Relaxed structures from a DFT study of N on O's site near the interface of SiO2 on the polar faces of GaN

They can include metastable forms and reference structures, such as a clean host or a free molecule. Learned potentials proposed many of the starting structures, and made any amorphous part.

A periodic cell (Ga79H6N76O72Si33, charge +3), relaxed in r2SCAN:
266
Lattice="11.4786 0 0 -0.4415 11.4701 0 0.483 -0.349 25.1699" pbc="T T T"
N 8.432 7.108 0.444
N 2.299 8.854 0.427
N 4.556 11.088 0.58
N 9.402 4.158 0.72
N 6.257 4.841 0.736
N 3.222 5.738 0.674
N 0.129 6.473 0.691
N 5.406 7.978 0.654
N 7.679 10.289 0.707
N 1.86 0.458 0.814
N 10.279 1.148 0.84
N 0.998 3.453 0.826
N 10.683 9.53 0.769
N 7.185 1.911 0.923
N 4.097 2.704 0.952
Ga 10.248 7.704 1.226
Ga 4.049 9.327 1.231
Ga 1.877 7.066 1.269
Ga 7.207 8.484 1.27
Ga 0.999 10.086 1.3
Ga 6.73 0.086 1.377
Ga 3.675 0.87 1.356
Ga 2.75 3.985 1.418
Ga 11.15 4.739 1.383
Ga 8.018 5.374 1.362
Ga 4.981 6.16 1.382
Ga 9.419 10.843 1.429
Ga 0.529 1.683 1.476
Ga 8.973 2.391 1.452
Ga 5.857 3.145 1.551
N 1.892 7.03 3.239
N 10.237 7.748 3.211
N 7.189 8.504 3.221
N 4.085 9.292 3.205
N 6.741 0.087 3.319
N 3.663 0.867 3.32
N 2.757 3.962 3.348
N 11.143 4.709 3.32
N 8.049 5.461 3.288
N 4.982 6.229 3.302
N 1.004 10.051 3.255
N 0.561 1.657 3.392
N 8.947 2.412 3.385
N 5.854 3.168 3.447
N 9.393 10.817 3.354
Ga 0.112 6.509 3.908
Ga 8.502 7.245 3.938
Ga 5.413 8.029 3.914
Ga 2.333 8.802 3.926
Ga 10.723 9.52 3.924
Ga 1.891 0.356 3.958
Ga 10.276 1.132 4.016
Ga 7.183 1.87 4.01
Ga 4.064 2.658 4.007
Ga 0.993 3.448 3.994
Ga 9.382 4.206 3.985
Ga 6.298 4.968 4.009
Ga 3.202 5.75 3.952
Ga 7.625 10.283 3.955
Ga 4.531 11.058 3.959
N 1.884 0.361 5.907
N 7.167 1.89 5.939
N 0.992 3.44 5.923
N 9.368 4.221 5.922
N 6.295 4.981 5.939
N 3.222 5.743 5.894
N 0.12 6.505 5.875
N 8.498 7.256 5.891
N 5.421 8.029 5.88
N 2.342 8.811 5.884
N 10.736 9.537 5.877
N 7.627 10.297 5.904
N 4.537 11.07 5.913
N 10.277 1.135 5.956
N 4.066 2.672 5.95
Ga 8.933 2.424 6.543
Ga 11.147 4.711 6.537
Ga 1.9 7.023 6.505
Ga 10.263 7.775 6.537
Ga 9.405 10.794 6.545
Ga 6.748 0.102 6.569
Ga 3.64 0.869 6.558
Ga 0.585 1.649 6.568
Ga 5.85 3.188 6.562
Ga 2.744 3.972 6.562
Ga 8.05 5.489 6.599
Ga 4.977 6.255 6.579
Ga 7.181 8.527 6.571
Ga 4.106 9.292 6.57
Ga 1.002 10.063 6.572
N 1.926 7.029 8.44
N 6.759 0.115 8.522
N 3.636 0.88 8.508
N 0.6 1.649 8.521
N 8.916 2.434 8.466
N 5.838 3.205 8.504
N 2.711 3.991 8.508
N 11.138 4.697 8.482
N 4.983 6.254 8.543
N 10.258 7.78 8.491
N 7.192 8.537 8.53
N 4.123 9.296 8.543
N 1.009 10.073 8.55
N 9.429 10.788 8.491
N 8.029 5.49 8.557
Ga 10.263 1.149 9.024
Ga 0.153 6.502 9.002
Ga 7.16 1.924 9.14
Ga 4.049 2.7 9.07
Ga 9.368 4.198 9.139
Ga 2.333 8.785 9.147
Ga 4.541 11.111 9.136
Ga 1.901 0.379 9.241
Ga 0.968 3.433 9.198
Ga 6.263 4.96 9.246
Ga 3.211 5.752 9.176
Ga 8.507 7.266 9.207
Ga 5.457 8.013 9.217
Ga 10.742 9.527 9.22
Ga 7.67 10.32 9.176
N 10.224 1.173 10.896
N 0.223 6.517 10.872
N 3.979 2.75 10.956
N 7.118 1.944 11.084
N 9.355 4.196 11.077
N 3.222 5.758 11.121
N 2.373 8.797 11.103
N 7.736 10.352 11.12
N 4.53 11.143 11.117
N 0.888 3.419 11.231
N 8.507 7.26 11.176
N 5.484 8.043 11.228
N 1.923 0.401 11.29
N 6.216 4.939 11.252
N 10.787 9.479 11.258
Ga 4.132 9.336 11.513
Ga 11.096 4.84 11.629
Ga 6.797 0.15 11.715
Ga 0.416 1.552 11.743
Ga 8.914 2.405 11.679
Ga 10.341 7.594 11.694
Ga 9.528 10.9 11.696
Ga 3.742 1.037 11.763
Ga 5.717 3.108 11.751
Ga 2.714 3.982 11.785
Ga 8.011 5.446 11.783
Ga 1.89 7.007 11.762
Ga 7.269 8.608 11.905
Ga 1.085 10.038 11.942
Ga 4.932 6.265 11.964
O 10.636 6.065 13.061
O 10.977 0.348 13.188
O 4.881 2.057 13.22
H 2.718 3.941 13.322
H 1.663 6.942 13.289
O 6.652 -0.182 13.45
O 8.934 1.982 13.437
O 8.187 5.33 13.568
O 7.413 8.926 13.692
O 1.457 9.79 13.685
O 4.847 6.379 13.778
Si 9.831 0.934 14.269
Si 9.609 5.593 14.26
Si 7.091 10.348 14.419
O 8.525 11.106 14.736
Si 4.969 2.445 14.832
O 3.168 8.08 14.822
O 6.065 3.661 14.878
O 10.154 4.245 14.93
Si 2.398 9.505 14.952
O 3.567 10.642 14.962
Si 3.945 6.682 15.088
O 2.814 5.496 15.216
O 9.649 6.832 15.296
O 3.522 2.942 15.358
O 10.579 1.688 15.482
O 5.441 1.209 15.746
O 0.989 3.501 15.658
O 6.125 10.248 15.727
Si 10.9 3.218 15.93
Si 2.484 4.061 15.908
O 7.379 5.882 16.043
Si 4.756 11.087 15.983
Si 6.782 4.351 16.168
O 1.588 9.533 16.337
O 4.763 6.801 16.517
Si 8.539 6.977 16.453
O 7.914 3.338 16.703
O 8.23 8.562 16.656
O 10.559 9.883 16.896
O 5.622 4.481 17.303
O 10.363 3.4 17.464
O 2.575 4.285 17.48
Si 0.55 9.599 17.55
Si 9.067 9.676 17.503
O 4.252 10.804 17.493
O 8.166 11.009 17.686
Si 5.273 5.976 17.85
O 9.127 6.52 17.893
Si 8.834 3.25 18.043
O 0.581 8.197 18.383
O 0.978 10.802 18.571
O 6.605 6.474 18.686
O 8.591 1.867 18.822
Si 2.752 4.942 18.925
O 4.069 5.895 18.921
Si 4.917 -0.174 19.015
Si 8.046 0.361 18.981
O 9.397 9.222 19.038
O 6.456 0.288 19.141
O 8.364 4.401 19.099
Si 8.134 6.007 19.068
O 4.013 1.149 19.288
O 1.48 5.85 19.34
Si 1.011 7.354 19.697
O 2.952 3.677 19.887
O 4.096 10.046 20.018
Si 1.25 -0.11 20.087
Si 3.135 2.127 20.24
O 1.648 1.45 20.265
O 8.2 11.159 20.346
O 2.265 8.102 20.405
Si 9.454 10.151 20.37
O 8.583 6.635 20.496
O 10.766 11.074 20.545
O 11.213 7.215 20.723
Si 2.943 9.447 20.992
O 1.792 10.576 21.113
Si 9.729 7.436 21.309
O 9.402 9.008 21.512
O 3.946 2.246 21.643
O 5.331 0.059 22.306
O 3.39 9.056 22.557
Si 4.791 1.502 22.759
O 9.611 6.905 22.881
O 4.933 4.537 23.446
O 1.198 7.659 23.448
O 7.602 8.95 23.425
N 6.228 8.986 23.428
O 6.022 2.254 23.545
O 11.066 4.663 23.535
O 2.342 5.053 23.505
O 9.752 2.269 23.596
O 6.969 6.466 23.605
O 1.073 1.173 23.691
O 8.478 4.607 23.722
O 4.294 6.966 23.74
O 9.772 10.637 23.694
Si 2.322 8.736 23.779
Ga 5.529 10.772 23.789
O 7.676 0.013 23.882
O 3.668 1.04 23.911
Ga 0.814 5.94 23.906
Si 8.562 6.31 23.918
O 1.593 10.194 23.859
Ga 10.812 0.865 24.04
Ga 6.522 3.961 24.022
Si 9.904 3.759 24.108
Si 3.773 5.414 24.051
Si 5.779 7.448 24.09
Si 2.279 0.278 24.222
Si 8.287 10.337 24.151
H 11.136 9.276 24.919
H 1.492 3.06 24.972
H 7.638 1.514 25.067
H 4.65 2.356 25.108

A periodic cell (Ga79H6N76O72Si33, charge +3), relaxed in r2SCAN:
266
Lattice="11.4786 0 0 -0.4415 11.4701 0 0.483 -0.349 25.1699" pbc="T T T"
N 2.345 8.844 0.405
N 8.525 7.1 0.47
N 3.33 5.778 0.608
N 1.921 0.456 0.747
N 9.457 4.129 0.695
N 6.321 4.836 0.726
N 0.199 6.451 0.661
N 5.506 7.994 0.722
N 10.706 9.517 0.745
N 7.642 10.285 0.706
N 4.547 11.059 0.715
N 10.313 1.108 0.77
N 1.055 3.444 0.778
N 7.214 1.885 0.922
N 4.133 2.676 0.91
Ga 10.321 7.683 1.243
Ga 1.936 7.047 1.262
Ga 4.075 9.267 1.31
Ga 1.027 10.07 1.289
Ga 3.674 0.876 1.435
Ga 0.561 1.669 1.427
Ga 9.018 2.362 1.436
Ga 2.81 4.009 1.363
Ga 11.204 4.723 1.376
Ga 8.09 5.355 1.374
Ga 5.057 6.182 1.395
Ga 7.279 8.48 1.356
Ga 9.418 10.82 1.393
Ga 6.753 0.08 1.469
Ga 5.897 3.14 1.55
N 1.936 7.02 3.218
N 10.285 7.734 3.207
N 4.117 9.274 3.244
N 1.039 10.047 3.232
N 3.685 0.867 3.348
N 0.592 1.645 3.341
N 2.799 3.963 3.294
N 11.182 4.697 3.298
N 8.093 5.448 3.284
N 5.03 6.221 3.301
N 7.242 8.497 3.27
N 9.417 10.806 3.319
N 6.768 0.079 3.368
N 8.982 2.397 3.359
N 5.888 3.162 3.432
Ga 0.156 6.494 3.918
Ga 2.354 8.788 3.948
Ga 10.752 9.515 3.924
Ga 1.904 0.35 3.976
Ga 10.311 1.119 4.01
Ga 7.22 1.874 4.033
Ga 4.095 2.669 4.022
Ga 1.035 3.437 3.975
Ga 9.425 4.188 3.99
Ga 6.34 4.96 4.024
Ga 3.244 5.741 3.954
Ga 8.556 7.226 3.967
Ga 5.455 8.012 3.957
Ga 7.671 10.278 3.999
Ga 4.552 11.048 4.005
N 1.903 0.355 5.905
N 10.304 1.127 5.939
N 7.194 1.887 5.944
N 4.092 2.671 5.945
N 1.02 3.43 5.895
N 9.397 4.209 5.911
N 6.326 4.973 5.939
N 3.25 5.736 5.881
N 0.15 6.494 5.864
N 8.53 7.245 5.9
N 5.45 8.022 5.897
N 2.362 8.804 5.884
N 10.76 9.532 5.865
N 7.657 10.293 5.924
N 4.559 11.064 5.932
Ga 11.175 4.7 6.544
Ga 1.927 7.011 6.521
Ga 6.774 0.1 6.594
Ga 3.658 0.869 6.575
Ga 0.607 1.648 6.579
Ga 8.962 2.417 6.558
Ga 5.874 3.186 6.584
Ga 2.763 3.97 6.574
Ga 8.08 5.476 6.619
Ga 5.002 6.243 6.599
Ga 10.295 7.767 6.551
Ga 7.212 8.517 6.598
Ga 4.126 9.282 6.595
Ga 1.024 10.055 6.589
Ga 9.436 10.79 6.567
N 1.943 7.022 8.434
N 6.776 0.112 8.533
N 3.651 0.878 8.509
N 0.616 1.647 8.52
N 8.935 2.428 8.471
N 5.855 3.203 8.511
N 2.727 3.988 8.498
N 11.156 4.69 8.473
N 5.002 6.249 8.543
N 10.279 7.775 8.488
N 7.212 8.533 8.541
N 4.139 9.291 8.547
N 1.026 10.068 8.55
N 9.447 10.787 8.499
N 8.049 5.483 8.564
Ga 10.281 1.149 9.041
Ga 0.173 6.496 9.019
Ga 4.058 2.705 9.082
Ga 4.554 11.109 9.148
Ga 1.915 0.375 9.248
Ga 7.176 1.923 9.156
Ga 0.986 3.436 9.211
Ga 9.388 4.196 9.156
Ga 3.226 5.749 9.199
Ga 8.527 7.262 9.22
Ga 5.473 8.006 9.23
Ga 2.346 8.773 9.161
Ga 10.759 9.518 9.231
Ga 7.687 10.317 9.196
Ga 6.276 4.961 9.264
N 10.238 1.168 10.91
N 0.232 6.504 10.879
N 3.99 2.743 10.957
N 7.128 1.941 11.093
N 9.361 4.193 11.091
N 3.232 5.75 11.114
N 2.381 8.786 11.103
N 7.745 10.352 11.136
N 4.539 11.138 11.121
N 0.903 3.415 11.223
N 8.515 7.259 11.185
N 5.493 8.039 11.232
N 1.931 0.391 11.292
N 6.22 4.942 11.265
N 10.795 9.471 11.253
Ga 4.136 9.327 11.508
Ga 11.11 4.832 11.634
Ga 6.805 0.146 11.726
Ga 0.435 1.556 11.732
Ga 8.924 2.399 11.688
Ga 5.722 3.107 11.746
Ga 10.356 7.579 11.694
Ga 9.543 10.891 11.707
Ga 3.752 1.035 11.761
Ga 2.723 3.983 11.809
Ga 8.019 5.442 11.79
Ga 1.901 6.985 11.805
Ga 7.275 8.603 11.917
Ga 1.097 10.019 11.928
Ga 4.919 6.261 11.975
O 10.621 6.06 13.071
O 10.947 0.311 13.209
O 4.872 2.063 13.227
H 2.737 3.918 13.332
H 1.687 6.933 13.312
O 8.914 1.964 13.445
O 6.624 -0.174 13.464
O 8.158 5.363 13.585
O 7.385 8.929 13.711
O 1.432 9.764 13.679
O 4.8 6.443 13.79
Si 9.806 0.913 14.277
Si 9.592 5.596 14.26
Si 7.053 10.35 14.431
Si 4.942 2.463 14.826
O 8.48 11.108 14.782
O 6.028 3.688 14.884
O 10.11 4.232 14.927
O 3.527 10.688 14.928
O 3.143 8.118 14.96
Si 2.367 9.534 14.952
Si 3.923 6.711 15.121
O 2.811 5.517 15.278
O 9.639 6.812 15.333
O 3.5 2.942 15.382
O 10.564 1.676 15.486
O 0.963 3.516 15.636
O 6.067 10.255 15.741
O 5.432 1.236 15.751
Si 10.879 3.213 15.91
Si 2.459 4.069 15.9
Si 4.71 11.12 15.951
O 7.356 5.87 16.084
Si 6.75 4.345 16.18
O 1.534 9.671 16.328
O 4.772 6.803 16.547
Si 8.517 6.961 16.472
O 7.881 3.319 16.7
O 8.178 8.542 16.667
O 10.479 9.911 16.873
O 5.603 4.463 17.334
O 10.344 3.395 17.453
O 2.515 4.236 17.492
Si 0.475 9.649 17.508
Si 9 9.675 17.489
O 4.135 10.886 17.466
O 8.082 10.995 17.671
Si 5.247 5.961 17.867
O 9.09 6.531 17.933
Si 8.817 3.241 18.023
O 0.533 8.228 18.307
O 0.848 10.819 18.598
O 6.566 6.442 18.745
O 8.577 1.856 18.812
Si 7.976 0.374 18.94
Si 2.675 4.971 18.891
O 4.019 5.877 18.922
Si 4.829 -0.087 18.967
O 9.344 9.241 19.036
O 6.375 0.354 19.072
O 8.343 4.376 19.097
Si 8.103 5.978 19.09
O 1.41 5.9 19.289
O 3.933 1.224 19.373
Si 0.947 7.404 19.627
O 2.79 3.731 19.914
O 4.026 10.153 20.026
Si 1.114 -0.113 20.108
Si 2.941 2.183 20.226
O 1.486 1.462 20.253
O 2.212 8.15 20.341
O 8.089 11.163 20.326
Si 9.327 10.135 20.386
O 8.576 6.556 20.542
O 10.661 11.028 20.636
O 11.166 7.33 20.675
Si 2.861 9.483 20.945
O 1.719 10.618 21.119
Si 9.69 7.442 21.301
O 9.191 8.973 21.514
O 5.599 0.626 21.684
O 3.635 2.34 21.727
N 5.523 10.988 22.094
O 3.381 9.118 22.506
Si 4.677 1.732 22.71
O 9.736 6.927 22.892
O 5.107 4.72 23.329
O 2.538 5.229 23.415
O 1.248 7.628 23.399
O 5.911 2.348 23.516
O 11.183 4.599 23.526
O 1.096 1.076 23.632
O 9.803 2.24 23.558
O 7.157 6.616 23.603
O 9.472 10.599 23.628
O 3.847 0.677 23.686
O 8.567 4.621 23.703
O 4.563 7.162 23.734
O 6.677 9.124 23.735
Si 2.354 8.703 23.76
O 7.478 0.068 23.863
Ga 0.916 5.906 23.886
Si 8.711 6.318 23.944
O 1.545 10.115 23.853
Ga 10.778 0.75 23.978
Ga 6.604 4.059 24.022
Si 3.961 5.6 23.989
Ga 5.329 10.759 24.023
Si 9.986 3.724 24.089
Si 7.993 10.274 24.148
Si 2.301 0.183 24.167
Si 6.051 7.645 24.163
H 1.511 3.063 24.925
H 11.164 9.222 24.894
H 7.662 1.464 25.069
H 4.753 2.317 25.075

A periodic cell (Ga79H6N76O72Si33, charge +3), relaxed in r2SCAN:
266
Lattice="11.4786 0 0 -0.4415 11.4701 0 0.483 -0.349 25.1699" pbc="T T T"
N 8.334 7.233 0.468
N 5.305 8.034 0.608
N 2.267 8.792 0.553
N 4.505 11.104 0.602
N 9.314 4.19 0.674
N 6.176 4.888 0.744
N 0.045 6.48 0.692
N 1.817 0.412 0.806
N 0.94 3.441 0.834
N 3.14 5.693 0.753
N 10.649 9.551 0.785
N 7.628 10.342 0.823
N 10.24 1.166 0.859
N 7.127 1.926 0.881
N 4.042 2.703 0.989
Ga 7.945 5.439 1.242
Ga 10.164 7.728 1.217
Ga 11.056 4.727 1.34
Ga 1.8 7.015 1.321
Ga 7.094 8.547 1.311
Ga 4.018 9.351 1.273
Ga 0.959 10.063 1.33
Ga 6.674 0.119 1.369
Ga 3.635 0.866 1.356
Ga 8.916 2.427 1.397
Ga 4.921 6.203 1.359
Ga 0.494 1.667 1.453
Ga 5.813 3.186 1.52
Ga 2.686 3.956 1.464
Ga 9.373 10.872 1.452
N 7.998 5.49 3.24
N 10.184 7.765 3.219
N 4.037 9.308 3.248
N 6.686 0.115 3.333
N 3.611 0.874 3.336
N 11.088 4.713 3.305
N 4.922 6.255 3.305
N 1.831 7.026 3.282
N 7.114 8.527 3.265
N 0.957 10.055 3.284
N 0.522 1.66 3.388
N 8.894 2.427 3.361
N 5.808 3.184 3.438
N 2.704 3.96 3.391
N 9.351 10.831 3.385
Ga 9.315 4.228 3.942
Ga 0.046 6.509 3.903
Ga 8.443 7.254 3.919
Ga 5.354 8.037 3.941
Ga 2.285 8.805 3.94
Ga 10.673 9.529 3.932
Ga 1.846 0.365 3.965
Ga 10.228 1.154 3.999
Ga 7.137 1.892 3.996
Ga 4.028 2.661 4.006
Ga 0.931 3.453 3.989
Ga 6.257 4.991 3.97
Ga 3.158 5.753 3.958
Ga 7.572 10.308 3.954
Ga 4.487 11.075 3.97
N 1.846 0.37 5.921
N 7.129 1.903 5.938
N 0.948 3.448 5.928
N 9.324 4.233 5.901
N 6.256 4.992 5.924
N 3.184 5.749 5.909
N 0.076 6.511 5.88
N 8.456 7.268 5.888
N 5.377 8.036 5.909
N 2.303 8.818 5.902
N 10.698 9.546 5.89
N 7.586 10.312 5.915
N 4.498 11.079 5.933
N 10.239 1.15 5.953
N 4.031 2.678 5.96
Ga 8.894 2.441 6.531
Ga 11.097 4.721 6.524
Ga 1.856 7.031 6.502
Ga 10.217 7.786 6.531
Ga 9.364 10.81 6.54
Ga 6.71 0.119 6.573
Ga 3.603 0.88 6.568
Ga 0.544 1.659 6.567
Ga 5.814 3.204 6.555
Ga 2.703 3.978 6.56
Ga 8.008 5.501 6.582
Ga 4.938 6.261 6.583
Ga 7.142 8.539 6.57
Ga 4.064 9.304 6.584
Ga 0.963 10.072 6.577
N 1.906 7.03 8.443
N 6.734 0.12 8.531
N 3.613 0.881 8.52
N 0.576 1.65 8.524
N 8.89 2.438 8.46
N 5.816 3.207 8.502
N 2.688 3.989 8.511
N 11.112 4.698 8.477
N 8.003 5.494 8.547
N 10.232 7.786 8.487
N 7.167 8.541 8.534
N 9.404 10.794 8.491
N 4.96 6.252 8.554
N 4.098 9.3 8.561
N 0.985 10.076 8.557
Ga 10.238 1.154 9.021
Ga 0.125 6.508 8.984
Ga 7.138 1.928 9.142
Ga 4.028 2.703 9.075
Ga 9.342 4.201 9.131
Ga 1.879 0.38 9.248
Ga 0.945 3.434 9.194
Ga 6.245 4.956 9.245
Ga 3.183 5.751 9.177
Ga 8.483 7.267 9.199
Ga 5.436 8.014 9.221
Ga 2.307 8.789 9.153
Ga 10.72 9.531 9.217
Ga 7.648 10.323 9.176
Ga 4.52 11.114 9.151
N 10.215 1.173 10.893
N 0.226 6.515 10.853
N 3.982 2.74 10.961
N 7.114 1.941 11.088
N 9.348 4.196 11.067
N 3.226 5.737 11.128
N 2.358 8.788 11.112
N 7.728 10.349 11.121
N 4.521 11.134 11.137
N 0.888 3.417 11.222
N 6.216 4.928 11.244
N 8.497 7.257 11.168
N 5.473 8.039 11.232
N 1.916 0.397 11.294
N 10.781 9.476 11.265
Ga 4.117 9.326 11.528
Ga 11.095 4.835 11.607
Ga 6.789 0.148 11.723
Ga 0.411 1.554 11.74
Ga 8.908 2.406 11.679
Ga 1.881 7 11.748
Ga 10.331 7.59 11.681
Ga 9.52 10.903 11.694
Ga 3.734 1.033 11.772
Ga 5.712 3.102 11.762
Ga 2.706 3.967 11.794
Ga 8.005 5.442 11.779
Ga 7.26 8.604 11.906
Ga 4.938 6.252 11.957
Ga 1.079 10.041 11.963
O 10.646 6.08 13.027
O 11.004 0.357 13.173
O 4.883 2.065 13.236
H 2.738 3.876 13.326
H 1.711 6.87 13.283
O 8.952 1.982 13.434
O 6.682 -0.18 13.461
O 8.208 5.321 13.56
O 7.426 8.924 13.691
O 1.502 9.81 13.705
O 4.942 6.331 13.77
Si 9.638 5.59 14.233
Si 9.863 0.941 14.26
Si 7.131 10.35 14.424
O 3.286 8.096 14.689
O 8.574 11.098 14.712
Si 5.007 2.465 14.845
O 6.117 3.669 14.852
O 10.214 4.238 14.863
Si 2.476 9.487 14.942
Si 4.013 6.685 15.046
O 3.613 10.653 14.99
O 2.85 5.526 15.148
O 9.699 6.825 15.268
O 3.586 2.987 15.415
O 10.618 1.695 15.467
O 1.044 3.498 15.597
O 6.183 10.266 15.744
O 5.487 1.225 15.751
Si 10.955 3.231 15.889
Si 2.513 4.109 15.88
O 7.41 5.923 16.011
Si 4.812 11.103 15.997
Si 6.832 4.381 16.132
Si 8.595 6.992 16.428
O 1.727 9.385 16.359
O 4.79 6.818 16.495
O 8.339 8.586 16.634
O 7.981 3.382 16.657
O 10.729 9.805 16.92
O 5.669 4.501 17.265
O 10.428 3.45 17.416
O 2.513 4.445 17.433
Si 9.218 9.655 17.502
O 4.331 10.82 17.512
Si 0.708 9.501 17.59
O 8.373 11.026 17.65
Si 5.325 5.993 17.825
O 9.182 6.516 17.856
Si 8.9 3.286 17.999
O 0.726 8.12 18.46
O 6.66 6.494 18.65
O 1.179 10.699 18.599
O 8.682 1.892 18.755
Si 8.232 0.365 18.943
Si 2.819 4.937 18.92
O 4.128 5.901 18.904
Si 5.101 -0.215 19.032
Si 8.189 6.019 19.041
O 9.508 9.198 19.039
O 6.646 0.202 19.103
O 8.407 4.413 19.063
O 4.212 1.08 19.409
O 1.58 5.795 19.507
O 3.087 3.586 19.724
Si 1.105 7.305 19.809
O 4.331 9.933 19.982
Si 1.442 -0.2 20.114
O 1.788 1.373 20.244
O 8.876 -0.245 20.308
Si 3.257 2.089 20.25
O 8.656 6.649 20.449
Si 9.598 10.118 20.38
O 2.389 8.056 20.509
O 10.987 10.916 20.592
O 11.289 7.206 20.808
Si 3.166 9.395 20.943
O 2.059 10.542 21.133
Si 9.768 7.414 21.334
O 9.441 8.989 21.516
O 3.945 2.346 21.689
O 5.225 0.117 22.307
O 3.718 8.871 22.567
Si 4.75 1.558 22.817
O 9.557 6.855 22.876
N 5.145 8.94 23.09
O 1.325 7.568 23.441
O 4.874 4.562 23.503
O 10.966 4.637 23.485
O 1.034 0.893 23.613
O 9.753 2.225 23.602
O 5.971 2.277 23.615
O 8.3 4.441 23.625
O 2.224 4.869 23.622
O 6.782 6.521 23.59
Ga 5.428 10.704 23.739
O 7.609 -0.283 23.789
O 7.877 8.628 23.781
O 1.995 10.075 23.819
O 9.743 10.578 23.8
O 3.602 1.116 23.948
Ga 0.722 5.872 23.9
O 4.005 6.907 23.878
Si 8.34 7.054 23.908
Si 2.502 8.52 23.919
Ga 10.768 0.819 24.048
Si 9.732 3.773 24.011
Ga 6.542 4.032 23.96
Si 5.541 7.524 24.012
Si 3.647 5.3 24.139
Si 2.315 0.175 24.205
Si 8.272 10.137 24.219
H 11.079 9.323 24.938
H 7.556 1.556 25.025
H 1.473 3.087 24.979
H 4.596 2.377 25.144
